Calculated properties

Within BEEF-vdW, monoclinic FeBi2F8 (space group C2/m) is found to have a net magnetic moment μ of 0.36 Bohr magnetons per atom.
Within DFT (PBEsol), a (0001)-oriented trigonal Fe7Co2 surface (space group P-3m1) (7.3 Å thick film) is found to have a net magnetic moment μ of 2.40 Bohr magnetons per atom.
The (110) surface of RuRh2Co (space group P4/mmm) (5.6 Å film) was studied in DFT-LDA, where its net magnetic moment μ equals 0.34 Bohr magnetons per atom.
Within optB86b-vdW, a (010)-oriented orthorhombic MoBiO4 surface (space group Pnc2) (5.4 Å thick film) is found to have a net magnetic moment μ of 0.00 Bohr magnetons per atom.
U4Sb4Bi3As (space group I-42m) was studied in DFT (PBEsol), where its net magnetic moment μ equals 0.61 Bohr magnetons per atom.
Eu5Pd2 (space group C2/c) was studied in r2SCAN meta-GGA, where its net magnetic moment μ equals 5.24 Bohr magnetons per atom.
Within r2SCAN meta-GGA, the (110) surface of FeCo4 (space group I4/m) (13.2 Å film) is found to have a net magnetic moment μ of 2.10 Bohr magnetons per atom.
Within HISS, the (001) surface of Co8Au (space group I4/mmm) (5.3 Å film) (remark: doubtful: the cells may be in different spin or electronic states, so their differences needn't come from the stated change) is found to have a net magnetic moment μ of 1.79 Bohr magnetons per atom.